Relaxed structures from a DFT study of N on O's site near the interface of Al2O3 on Al0.25Ga0.75N(0001)

They can include metastable forms and reference structures, such as a clean host or a free molecule. Learned potentials proposed many of the starting structures, and made any amorphous part.

A periodic cell (Al71Ga56H4N76O78, charge +3), relaxed in HSE06:
285
Lattice="11.4785 0 0 -0.4415 11.47 0 -0.3357 -0.4538 23.5157" pbc="T T T"
N 3.478 0.891 0.023
N 5.566 3.181 0.055
N 2.514 4.007 0.135
N 10.935 4.798 0.129
N 7.822 5.497 0.083
N 0.794 10.093 0.067
N 0.342 1.684 0.213
N 8.707 2.4 0.164
N 4.699 6.295 0.216
N 6.904 8.594 0.208
N 6.519 0.159 0.342
N 1.717 7.082 0.292
N 10.022 7.85 0.346
N 3.93 9.332 0.267
N 9.103 10.922 0.35
Al 5.159 1.461 0.732
Ga 2.168 2.183 0.725
Ga 7.332 3.717 0.691
Ga 10.46 3.006 0.756
Ga 4.308 4.463 0.77
Ga 1.204 5.256 0.816
Ga 9.553 6.001 0.811
Ga 6.523 6.765 0.793
Ga 2.55 10.63 0.763
Ga 10.947 11.339 0.813
Al 8.267 0.719 0.89
Al 3.467 7.572 0.851
Ga 0.341 8.355 0.856
Ga 8.648 9.095 0.916
Al 5.648 9.832 0.879
N 5.149 1.382 2.686
N 2.133 2.158 2.708
N 10.494 2.96 2.717
N 7.376 3.711 2.701
N 4.293 4.476 2.738
N 3.374 7.548 2.745
N 2.53 10.657 2.73
N 8.221 0.672 2.776
N 1.216 5.291 2.774
N 9.59 6.001 2.774
N 6.5 6.788 2.771
N 0.372 8.296 2.805
N 5.639 9.873 2.78
N 10.931 11.359 2.762
N 8.698 9.076 2.852
Al 6.481 0.176 3.332
Al 3.42 0.918 3.334
Ga 0.346 1.688 3.347
Ga 5.617 3.18 3.318
Ga 2.524 3.962 3.339
Ga 7.816 5.48 3.35
Ga 4.72 6.266 3.344
Ga 3.835 9.352 3.34
Ga 8.716 2.465 3.351
Ga 10.926 4.734 3.381
Al 1.657 7.031 3.376
Ga 10.054 7.785 3.378
Ga 6.93 8.563 3.417
Ga 0.788 10.102 3.397
Ga 9.148 10.884 3.385
N 6.499 0.159 5.247
N 3.382 0.869 5.262
N 0.291 1.702 5.315
N 8.763 2.448 5.326
N 5.623 3.188 5.295
N 2.514 3.952 5.304
N 7.796 5.504 5.319
N 4.756 6.281 5.318
N 1.641 7.012 5.286
N 10.02 7.802 5.349
N 3.806 9.361 5.31
N 10.898 4.688 5.357
N 0.802 10.1 5.353
N 9.158 10.821 5.354
N 6.964 8.532 5.453
Ga 11.379 -0.096 5.946
Ga 8.266 0.657 5.91
Ga 5.146 1.405 5.89
Ga 2.074 2.165 5.928
Al 10.486 2.935 5.939
Ga 7.397 3.697 5.913
Ga 4.285 4.468 5.878
Ga 1.194 5.229 5.941
Ga 9.577 5.995 5.932
Al 6.493 6.721 5.863
Ga 3.399 7.554 5.909
Ga 0.33 8.301 5.935
Al 8.76 9.071 5.893
Ga 5.569 9.877 5.87
Al 2.52 10.609 5.925
N 4.241 4.446 7.837
N 6.492 6.726 7.797
N 2.548 10.568 7.84
N -0.071 -0.08 7.913
N 8.257 0.662 7.883
N 5.141 1.387 7.856
N 2.042 2.187 7.917
N 10.482 2.877 7.862
N 7.42 3.659 7.89
N 1.218 5.198 7.936
N 9.565 5.978 7.904
N 3.408 7.589 7.879
N 0.316 8.281 7.899
N 8.739 9.067 7.853
N 5.561 9.833 7.901
Ga 6.932 8.549 7.965
Al 8.743 2.401 8.439
Ga 5.605 3.179 8.399
Ga 4.707 6.25 8.39
Ga 6.489 0.161 8.509
Ga 3.371 0.886 8.503
Al 0.319 1.663 8.521
Al 2.528 3.928 8.453
Ga 10.88 4.687 8.505
Ga 7.798 5.469 8.502
Ga 1.65 7.019 8.501
Ga 10.041 7.746 8.519
Al 3.818 9.334 8.48
Ga 0.783 10.062 8.529
Ga 9.188 10.881 8.473
N 8.794 2.377 10.332
N 4.65 6.176 10.306
N 5.589 3.198 10.35
N 2.586 3.923 10.382
N 3.811 9.366 10.395
N 9.252 10.918 10.415
N 6.442 0.153 10.49
N 3.346 0.853 10.493
N 0.304 1.675 10.478
N 10.833 4.683 10.496
N 7.734 5.419 10.491
N 1.673 6.998 10.488
N 10.029 7.72 10.48
N 0.816 10.008 10.505
Ga 7.415 3.549 10.88
Al 4.296 4.426 10.883
Ga 1.197 5.179 10.903
Ga 5.086 1.478 11.032
Al 10.459 2.903 11.038
Ga 3.459 7.547 10.985
Ga 8.283 0.631 11.08
Ga 2.059 2.191 11.077
Ga 9.003 9.217 11.098
Al 5.412 9.975 11.109
Al 2.496 10.576 11.129
Ga -0.019 -0.141 11.172
Ga 9.48 5.966 11.192
Ga 0.346 8.217 11.168
N 7.031 8.775 11.234
Ga 6.197 6.168 11.353
N 7.074 7.785 11.989
H 8.31 0.568 12.617
O 5.098 4.901 12.607
O 7.403 3.27 12.729
O 1.23 5.019 12.735
O 4.71 2.151 12.842
O 4.061 7.396 12.753
O 5.19 9.942 12.837
O 10.432 2.963 12.86
O 9.325 9.041 12.873
O 2.55 10.796 12.909
O 1.87 2.46 12.988
O 8.915 6.085 13.028
O -0.191 10.841 12.984
O 0.315 7.898 13.078
Al 5.804 3.393 13.595
Al 8.432 7.724 13.562
Al 8.827 2.826 13.748
Al 0.503 3.618 13.683
Al 0.861 6.379 13.833
Al 4.064 5.919 13.861
Al 5.101 8.418 13.883
Al 4.037 10.872 13.95
Al 3.314 2.311 13.996
Al 10.757 9.312 13.982
Al 1.605 -0.202 14.175
O -0.386 5.286 14.521
O 7.009 8.505 14.536
O 8.713 1.273 14.617
O 2.475 6.244 14.632
O 4.142 3.867 14.71
O 5.575 0.463 14.83
Al 9.308 5.666 14.845
O 5.184 6.831 14.849
O 3.175 0.748 14.912
O 9.633 7.568 14.98
O 4.142 9.412 14.995
O 0.474 0.859 15.083
O 6.639 2.931 15.104
O 9.004 3.919 15.058
O 0.776 9.733 15.111
O 9.529 10.219 15.121
Al 10.206 0.475 15.283
Al 7.086 1.099 15.448
O 0.929 3.396 15.4
O 7.513 5.82 15.524
Al 8.026 9.556 15.753
Al 6.563 7.237 15.996
Al 7.485 4.129 16.214
Al -0.099 4.77 16.312
Al 4.608 0.828 16.397
Al 2.353 6.428 16.409
O 7.262 10.986 16.368
Al 0.578 1.988 16.572
Al 4.359 3.986 16.554
O 0.697 6.265 16.68
O 2.497 8.158 16.748
Al 4.005 9.101 16.717
O 10.336 1.341 16.775
O 9.751 5.684 16.776
Al 0.977 9.161 16.769
Al 9.673 7.473 16.908
O 7.978 8.174 16.861
O 3.851 2.359 17.029
O 6.233 1.367 17.059
O 5.927 4.475 17.234
O 5.325 7.956 17.188
O 3.248 5.187 17.259
O 10.791 8.823 17.274
O 3.978 10.766 17.343
O -0.175 3.461 17.541
O 8.492 3.72 17.676
Al 7.214 0.265 17.932
O 1.572 1.37 17.972
Al 9.624 2.414 17.961
O 1.554 9.853 18.345
O 8.526 1.11 18.631
Al 9.069 5.261 18.566
Al 3.255 2.279 18.748
O 9.711 7.114 18.803
Al 5.08 7.604 18.933
Al 10.297 9.283 18.951
Al 1.542 -0.037 19.104
Al 5.872 4.57 19.075
O 5.929 10.724 19.101
O 2.104 3.637 19.179
O 3.749 8.78 19.164
O 8.689 10.034 19.205
O -0.622 10.984 19.161
Al 0.281 3.42 19.345
Al 2.912 5.261 19.259
O 4.631 5.95 19.289
O 1.654 6.596 19.297
Al 4.111 10.634 19.264
O 3.404 0.583 19.474
O 10.575 2.104 19.476
O 4.764 3.21 19.5
O 10.637 4.878 19.479
Al 1.936 8.402 19.494
Al 9.863 0.435 19.587
O 7.518 5.138 19.577
Al -0.213 6.61 19.698
O 6.495 8.034 19.807
Al 7.125 9.619 19.752
O 0.099 8.458 19.93
O 1.583 -0.327 21.013
O 6.699 2.024 21.219
O 0.546 3.577 21.214
O 3.021 5.075 21.173
O 3.969 10.544 21.186
O 9.285 0.544 21.3
O 2.048 8.606 21.309
Al 5.205 2.865 21.413
O 5.768 4.693 21.406
O 3.398 2.234 21.451
O 8.922 3.781 21.483
Al 7.573 5.053 21.519
O 10.787 6.31 21.454
O 7.237 9.679 21.517
Al 3.169 0.407 21.558
O 7.999 6.852 21.619
O 4.804 7.579 21.592
O 10.02 9.212 21.635
Al 0.469 9.535 21.627
Al 10.577 4.483 21.732
Al 8.311 2.053 21.784
Al 2.231 3.583 21.768
Al 6.609 8.001 21.771
Al 4.451 5.83 21.861
Al 3.653 8.938 21.919
Al 9.606 7.478 22.034
Al 8.745 10.409 22.044
H -0.002 1.206 22.709
H 6.215 -0.322 22.834
H 1.349 6.645 22.788

A periodic cell (Al142Ga112H8N151O157, charge +3), relaxed in HSE06:
570
Lattice="11.037 11.47 0 -11.92 11.47 0 -0.3357 -0.4538 23.5157" pbc="T T T"
N -8.432 12.36 0.021
N 3.046 12.357 0.021
N 2.529 4.003 0.129
N -0.53 4.794 0.121
N -3.641 5.493 0.072
N 0.8 10.088 0.061
N 5.131 14.65 0.052
N -6.344 14.652 0.051
N 2.08 15.473 0.126
N -0.975 16.27 0.125
N -4.084 16.97 0.085
N 0.361 21.568 0.072
N 0.354 1.684 0.212
N 4.712 6.295 0.217
N -4.566 8.593 0.187
N 6.918 8.596 0.21
N -0.089 13.153 0.207
N -3.201 13.871 0.16
N 8.278 13.867 0.163
N 4.263 17.762 0.206
N 1.731 7.081 0.287
N -1.444 7.845 0.331
N -7.54 9.332 0.25
N 3.944 9.331 0.272
N -2.369 10.921 0.327
N -5.391 11.633 0.323
N 6.089 11.63 0.342
N 1.286 18.554 0.288
N -1.884 19.32 0.343
N 9.114 10.923 0.352
Al -6.749 12.93 0.728
Al 4.726 12.931 0.734
Ga -9.74 13.651 0.726
Ga 1.736 13.652 0.725
Ga -4.576 15.188 0.69
Ga 6.901 15.189 0.691
Ga -1.007 3.006 0.756
Ga 1.217 5.255 0.809
Ga -1.914 6 0.807
Ga -4.947 6.763 0.778
Ga -8.913 10.627 0.762
Ga 2.556 10.628 0.761
Ga -0.528 11.337 0.803
Ga -1.448 14.476 0.755
Ga -7.6 15.932 0.77
Ga 3.872 15.936 0.768
Ga 0.775 16.727 0.812
Ga -2.353 17.472 0.813
Ga -5.384 18.236 0.796
Al 3.04 19.046 0.847
Ga -0.961 22.812 0.82
Al 3.479 7.572 0.853
Ga 0.348 8.351 0.852
Ga -2.821 9.093 0.896
Ga 8.663 9.096 0.919
Al -5.821 9.834 0.859
Al 5.661 9.835 0.882
Al -3.642 12.187 0.881
Al 7.837 12.191 0.894
Ga -0.086 19.827 0.858
N -0.972 2.964 2.712
N 4.308 4.482 2.736
N -4.966 6.792 2.736
N 3.388 7.554 2.744
N -5.829 9.883 2.747
N -8.935 10.662 2.726
N 2.541 10.664 2.727
N -0.538 11.365 2.749
N -6.757 12.858 2.677
N 4.72 12.858 2.683
N -9.775 13.633 2.705
N 1.705 13.634 2.705
N -1.412 14.436 2.713
N -4.529 15.188 2.696
N 6.947 15.189 2.694
N 3.864 15.955 2.731
N 2.948 19.026 2.737
N 1.231 5.296 2.764
N -1.876 6.006 2.764
N 6.515 6.796 2.771
N 0.384 8.302 2.796
N -2.765 9.083 2.815
N 5.654 9.881 2.782
N 10.943 11.365 2.765
N -3.686 12.146 2.761
N 7.792 12.148 2.776
N 0.788 16.768 2.769
N -2.315 17.479 2.774
N -0.056 19.772 2.804
N 8.713 9.083 2.853
Ga 2.538 3.968 3.339
Ga 4.734 6.272 3.347
Ga -7.617 9.359 3.345
Ga 3.847 9.36 3.343
Al -5.425 11.642 3.331
Al 6.052 11.657 3.34
Al -8.485 12.393 3.332
Al 2.991 12.396 3.338
Ga -0.083 13.16 3.348
Ga -3.191 13.934 3.35
Ga -6.288 14.652 3.317
Ga 5.187 14.661 3.319
Ga 2.1 15.44 3.344
Ga 4.302 17.748 3.348
Ga 0.358 1.696 3.353
Ga -0.54 4.742 3.377
Ga -3.657 5.497 3.353
Al 1.667 7.037 3.373
Ga -1.421 7.799 3.374
Ga -4.536 8.57 3.399
Ga 6.945 8.571 3.424
Ga 0.796 10.109 3.394
Ga -2.323 10.88 3.383
Ga 9.16 10.893 3.394
Ga 8.285 13.946 3.354
Ga -0.977 16.21 3.384
Ga -4.089 16.956 3.353
Al 1.236 18.508 3.377
Ga -1.85 19.263 3.386
Ga 0.365 21.579 3.4
N -5.406 11.629 5.235
N 0.305 1.713 5.316
N -2.704 2.465 5.321
N 2.531 3.962 5.299
N -0.56 4.694 5.341
N -3.675 5.529 5.311
N -6.693 6.301 5.311
N 4.773 6.293 5.317
N 1.656 7.024 5.277
N -1.451 7.822 5.329
N -7.646 9.373 5.301
N 3.821 9.374 5.308
N 0.816 10.114 5.345
N -2.311 10.822 5.339
N 6.072 11.646 5.253
N -8.524 12.351 5.254
N 2.957 12.353 5.263
N -0.133 13.179 5.311
N -3.141 13.927 5.318
N -6.28 14.666 5.288
N 5.194 14.673 5.285
N 2.093 15.434 5.302
N -4.108 16.986 5.318
N 1.218 18.492 5.282
N -4.499 8.547 5.354
N -10.658 10.111 5.352
N 9.172 10.836 5.361
N -1.004 16.168 5.355
N -1.884 19.286 5.352
N 6.981 8.546 5.452
Ga 2.091 2.175 5.931
Al -0.983 2.949 5.943
Ga -4.073 3.725 5.915
Ga 4.303 4.476 5.878
Ga 1.209 5.241 5.94
Ga -1.884 6.013 5.913
Al -4.956 6.79 5.901
Ga -8.051 7.569 5.911
Ga 3.409 7.566 5.911
Ga 0.333 8.315 5.928
Al -2.752 9.068 5.917
Ga -5.852 9.85 5.907
Ga 5.583 9.893 5.878
Al -8.93 10.615 5.922
Al 2.531 10.624 5.927
Ga -3.642 12.125 5.908
Ga 7.839 12.15 5.925
Ga -6.751 12.872 5.885
Ga 4.719 12.9 5.904
Ga 1.647 13.651 5.94
Al -1.417 14.412 5.939
Ga -4.505 15.173 5.912
Ga 3.869 15.967 5.886
Ga 0.776 16.71 5.948
Ga -2.324 17.475 5.937
Al -5.411 18.204 5.868
Ga -0.088 19.782 5.941
Al -3.144 20.556 5.904
Ga -0.079 -0.086 5.956
Ga -0.542 11.377 5.95
N 4.261 4.464 7.833
N 6.511 6.744 7.798
N -4.953 6.784 7.792
N -2.731 9.075 7.815
N -8.916 10.588 7.83
N 2.565 10.587 7.836
N -6.768 12.881 7.844
N 3.82 15.946 7.833
N -0.052 -0.066 7.92
N 2.055 2.206 7.915
N -0.989 2.892 7.861
N -4.05 3.681 7.874
N 1.243 5.213 7.926
N -1.867 5.993 7.858
N -8.053 7.605 7.87
N 3.427 7.605 7.877
N 0.341 8.298 7.882
N 8.754 9.088 7.862
N -5.899 9.854 7.862
N 5.577 9.853 7.9
N -0.507 11.403 7.912
N -3.644 12.145 7.871
N 7.833 12.159 7.896
N 4.717 12.889 7.865
N 1.616 13.678 7.924
N -1.418 14.359 7.855
N -4.481 15.144 7.882
N 0.796 16.68 7.933
N -2.336 17.465 7.904
N -0.108 19.768 7.901
Ga 6.946 8.568 7.978
Ga -6.726 6.279 8.407
Ga 4.723 6.266 8.393
Ga -4.52 8.591 8.421
Al -3.158 13.874 8.432
Ga -6.296 14.66 8.398
Ga 5.178 14.692 8.436
Al 0.328 1.685 8.525
Al -2.737 2.442 8.463
Al 2.548 3.945 8.452
Ga -0.581 4.708 8.501
Ga -3.644 5.506 8.459
Ga 1.661 7.038 8.501
Ga -1.431 7.773 8.494
Al -7.625 9.357 8.468
Al 3.831 9.353 8.483
Ga -10.664 10.077 8.538
Ga 0.79 10.078 8.524
Ga -2.29 10.856 8.48
Ga 9.205 10.908 8.489
Ga -5.422 11.634 8.492
Ga 6.059 11.658 8.519
Ga -8.532 12.37 8.502
Ga 2.947 12.376 8.512
Al -0.11 13.137 8.534
Al 2.123 15.422 8.476
Ga -1.018 16.165 8.504
Ga -4.102 16.951 8.503
Ga 1.239 18.504 8.503
Ga -1.856 19.233 8.527
N 4.671 6.197 10.307
N -6.713 6.255 10.328
N -3.105 13.858 10.317
N -6.311 14.685 10.344
N -2.709 2.453 10.354
N 2.612 3.945 10.378
N -3.669 5.514 10.41
N -1.423 7.732 10.443
N -4.539 8.664 10.356
N -7.625 9.394 10.373
N 3.825 9.383 10.393
N -2.269 10.839 10.427
N 9.272 10.957 10.432
N 5.155 14.72 10.378
N 2.2 15.43 10.389
N 0.309 1.7 10.479
N -0.605 4.69 10.479
N 1.684 7.019 10.485
N -10.617 10.028 10.516
N 0.823 10.023 10.489
N 6.014 11.646 10.488
N -5.464 11.652 10.471
N -8.563 12.349 10.488
N 2.924 12.336 10.49
N -0.131 13.126 10.488
N -1.07 16.158 10.486
N -4.166 16.903 10.488
N 1.255 18.477 10.478
N -1.871 19.215 10.487
Ga -4.083 3.707 10.919
Ga 1.216 5.197 10.896
Ga -4.977 6.839 10.946
Ga -4.483 15.024 10.87
Al -7.599 15.91 10.884
Ga 0.788 16.653 10.891
Al -1.026 2.934 11.045
Ga -7.974 7.572 10.974
Ga 3.465 7.564 10.985
Ga -2.738 9.069 10.991
Al -5.873 9.867 10.966
Ga -6.81 12.946 11.022
Ga 4.663 12.989 11.042
Al -1.444 14.37 11.031
Al 3.933 16.015 10.984
Ga 2.071 2.213 11.07
Ga 0.314 8.242 11.14
Al 5.417 10.009 11.12
Al -8.904 10.587 11.133
Al 2.491 10.593 11.119
Ga -3.626 12.09 11.053
Ga 7.842 12.166 11.08
Ga 1.639 13.684 11.07
Ga -2.893 20.72 11.107
Ga -1.95 5.994 11.173
N 7.05 8.807 11.246
Ga -0.525 11.263 11.173
Ga -11.897 11.353 11.168
Ga -2.414 17.445 11.185
Ga -0.056 19.701 11.168
Ga -5.699 17.657 11.355
N 7.095 7.812 11.994
H -3.57 12.14 12.591
H 7.86 12.07 12.616
O -6.794 16.401 12.603
O 1.231 5.026 12.731
O -4.871 7.292 12.715
O -6.083 9.845 12.708
O -4.505 14.761 12.724
O 6.892 14.806 12.747
O 4.288 16.195 12.749
O 0.72 16.47 12.718
O -7.592 7.449 12.775
O 4.049 7.396 12.758
O -2.422 8.925 12.812
O 5.167 9.958 12.845
O -7.221 13.686 12.822
O -1.075 2.996 12.866
O -8.798 10.838 12.931
O 2.498 10.758 12.905
O 4.295 13.454 12.871
O -1.483 14.42 12.858
O -2.554 20.533 12.882
O 1.859 2.481 12.975
O -2.467 6.085 13.009
O 0.239 7.875 13.037
O -0.301 10.714 12.981
O -11.578 10.86 12.977
O 1.44 13.904 12.991
O -2.984 17.568 13.023
O -0.112 19.378 13.089
Al -3.324 7.611 13.551
Al 5.254 14.836 13.638
Al -6.105 14.89 13.572
Al -3.451 19.211 13.561
Al 0.484 3.631 13.683
Al -6.13 8.233 13.691
Al -3.089 14.27 13.731
Al 0.082 15.044 13.672
Al -2.719 2.869 13.761
Al 0.859 6.4 13.798
Al -7.22 10.669 13.793
Al 3.555 17.475 13.801
Al 0.404 17.83 13.814
Al 4.059 5.915 13.879
Al 5.086 8.429 13.875
Al -0.935 9.158 13.952
Al 3.994 10.889 13.968
Al 2.874 13.645 14
Al -8.611 13.824 13.98
Al -1.099 20.838 13.963
Al 1.075 11.116 14.158
Al -10.24 11.328 14.203
O 7.029 8.512 14.536
O -0.349 5.329 14.556
O 2.457 6.27 14.639
O -3.237 12.732 14.623
O 8.274 12.755 14.612
O -0.828 16.772 14.564
O -4.502 8.526 14.741
O -7.79 15.406 14.701
O 1.98 17.615 14.656
Al -2.135 5.702 14.804
O 5.185 6.848 14.848
O -6.393 11.89 14.75
Al -2.614 17.127 14.843
O -6.362 6.74 14.913
O -7.186 9.281 14.857
O 5.137 11.895 14.878
O 2.725 12.098 14.938
O 3.718 14.992 14.859
O -1.856 7.596 14.978
O 4.121 9.402 14.995
O -8.837 12.374 14.998
O -2.935 15.378 15.04
O -2.3 19.017 14.998
O 0.453 0.872 15.064
O -2.428 3.952 15.068
O 0.715 9.624 15.112
O -10.65 9.775 15.122
O -2.016 10.183 15.11
O 9.56 10.223 15.117
O 0.011 12.257 15.069
O -5.318 14.389 15.094
O 6.276 14.391 15.088
Al -1.748 11.897 15.267
Al 9.756 11.96 15.276
O 0.912 3.404 15.4
Al -4.884 12.531 15.415
Al 6.646 12.577 15.45
O 0.431 14.811 15.4
O -3.94 5.846 15.522
O -4.414 17.281 15.526
Al -3.481 9.523 15.831
Al 8.054 9.555 15.75
Al -4.962 7.219 16.014
Al 6.574 7.246 15.984
Al -3.964 4.146 16.199
Al -4.442 15.581 16.196
Al -0.106 4.771 16.326
Al -7.413 12.27 16.312
Al -0.541 16.203 16.321
Al 2.344 6.415 16.418
O -4.235 10.991 16.378
O 7.298 10.987 16.375
Al 4.166 12.265 16.427
Al 1.921 17.836 16.421
Al -7.556 15.458 16.546
Al 0.582 1.983 16.553
Al -7.435 9.042 16.55
Al 0.113 13.398 16.567
Al 3.916 15.352 16.602
O -8.962 8.124 16.701
Al 4.002 9.083 16.711
O -1.14 1.33 16.784
O -1.72 5.697 16.807
O 0.713 6.225 16.785
O 2.498 8.14 16.774
Al 0.956 9.126 16.776
O -1.605 12.759 16.769
O -2.176 17.132 16.786
O 0.283 17.646 16.799
Al 0.577 20.627 16.765
Al -1.823 7.478 16.915
Al -2.242 18.926 16.904
O -3.932 19.648 16.869
O -3.491 8.157 16.968
O -5.771 12.794 17.005
O -8.07 13.846 17.035
O 5.801 12.83 17.07
O 3.405 13.742 17.148
O -6.169 7.946 17.215
O 5.333 7.952 17.191
O -7.547 10.694 17.248
O -5.986 15.934 17.233
O 5.496 15.904 17.239
O 3.268 5.193 17.269
O -0.698 8.808 17.311
O 2.816 16.593 17.291
O -1.094 20.264 17.26
O 3.995 10.732 17.372
O -0.174 3.449 17.548
O -0.641 14.884 17.546
O -2.972 3.72 17.68
O -3.44 15.164 17.664
Al -4.762 11.745 17.91
Al 6.788 11.73 17.932
Al -2.313 13.851 17.946
Al -1.844 2.411 17.965
O -10.351 12.833 17.964
O 1.079 12.803 17.999
O -9.909 9.831 18.358
O 1.554 9.831 18.353
Al -2.396 5.262 18.57
O -3.437 12.565 18.622
O 8.093 12.576 18.646
Al -2.843 16.705 18.552
Al -8.651 13.742 18.735
Al 2.829 13.72 18.832
O -2.2 18.571 18.8
O -1.751 7.119 18.858
Al -6.42 7.594 18.942
Al 5.093 7.594 18.932
Al -1.604 20.735 18.932
Al -1.209 9.229 18.992
O -5.593 10.705 19.065
O 5.948 10.716 19.109
Al -10.368 11.425 19.091
Al 1.075 11.398 19.112
Al -6.033 16.03 19.066
Al 5.445 16.03 19.069
O -1.05 22.439 19.149
O 2.119 3.627 19.183
O -7.75 8.747 19.234
O 3.762 8.762 19.193
O -2.809 10.028 19.22
O 8.709 10.017 19.203
Al -7.41 10.588 19.196
O -0.641 10.941 19.198
O 1.658 15.071 19.216
Al 0.295 3.405 19.34
Al 2.929 5.252 19.255
O 4.651 5.94 19.298
O 1.678 6.583 19.334
Al 4.126 10.612 19.272
Al -0.173 14.842 19.34
Al 2.474 16.702 19.253
O 4.196 17.401 19.302
O 1.226 18.046 19.33
O -8.509 12.035 19.433
O -0.889 2.091 19.482
O -0.829 4.863 19.495
Al 1.95 8.391 19.503
O 2.96 12.016 19.503
O -1.381 13.543 19.475
O -7.138 14.673 19.508
O 4.34 14.675 19.537
O -1.281 16.322 19.481
Al 1.491 19.849 19.518
O -3.951 5.129 19.582
Al -2.09 11.87 19.57
Al 9.438 11.893 19.582
O -4.39 16.595 19.574
Al -0.188 6.594 19.707
Al -4.387 9.616 19.731
Al 7.144 9.607 19.747
Al -0.644 18.055 19.681
O -4.998 8.024 19.809
O 6.506 8.025 19.809
O -0.342 19.91 19.928
O 0.12 8.444 19.956
O -10.331 11.143 21.008
O 1.142 11.127 21.024
O 0.561 3.56 21.214
O 3.044 5.056 21.176
O -7.518 10.54 21.172
O 3.993 10.533 21.2
O -5.212 13.486 21.219
O 6.267 13.48 21.232
O 0.093 15.009 21.218
O 2.585 16.525 21.175
O -9.447 8.597 21.334
O 2.065 8.6 21.323
O -2.648 12.004 21.291
O 8.859 12.004 21.299
O -8.511 13.685 21.439
O 2.957 13.688 21.441
Al -6.705 14.329 21.406
Al 4.777 14.333 21.429
O -6.135 16.157 21.414
O 5.34 16.158 21.422
O -1.126 17.767 21.446
O -2.545 3.77 21.48
Al -3.896 5.048 21.52
O -0.672 6.297 21.463
O -4.262 9.683 21.5
O 7.256 9.671 21.513
O -2.993 15.245 21.485
Al -4.335 16.52 21.517
O -3.474 6.847 21.61
O -6.675 7.568 21.594
O 4.823 7.57 21.602
O -1.468 9.198 21.618
Al 0.474 9.519 21.623
Al -8.739 11.862 21.556
Al 2.735 11.858 21.553
O -3.907 18.318 21.618
O -1.885 20.679 21.643
Al 0.031 21.008 21.635
Al -0.888 4.472 21.72
Al -1.337 15.943 21.724
Al 2.247 3.568 21.762
Al -4.869 7.996 21.756
Al 6.624 7.997 21.773
Al -3.6 13.515 21.779
Al 7.883 13.515 21.783
Al 1.787 15.037 21.757
Al 4.467 5.822 21.863
Al -7.824 8.933 21.898
Al 3.669 8.928 21.924
Al 4.013 17.291 21.853
Al -1.865 7.464 22.021
Al -2.744 10.397 22.023
Al 8.759 10.404 22.047
Al -2.297 18.941 22.029
H 0.01 1.205 22.708
H -0.432 12.679 22.703
H 1.364 6.647 22.784
H -5.695 11.158 22.814
H 5.784 11.152 22.834
H 0.919 18.121 22.785
